Calculated properties

GdPtSb [F-43m, no. 216] / PBE0 / theoretical VBM–CBM gap 1.4 eV